Calculations on the gas-phase abstraction Rh(EtCp)(chd) + OH → Rh(cyclo[CH2CHCHCHCHCH])(EtCp) + H2O (chd: 1,3-cyclohexadiene) with ωB97X-D3(BJ) yield an activation entropy at 298 K and 1 bar (from separated reactants, doublet path) of -146.0 J/(mol K) and a zero-point contribution to the activation enthalpy (from separated reactants, doublet path) of -3.1 kJ/mol.